formula  symmetry  case  functional  γ_surf [J/m²]
monoclinic hafnium selenide (Hf₃Se₄)  C2/m  (010) face, 8.9-Å-thick slab  r²SCAN  0.83
Y6AsSb5  C2/m  (010) surface, 6.4 Å film  MACE-MPA-0 (machine-learned potential)  1.03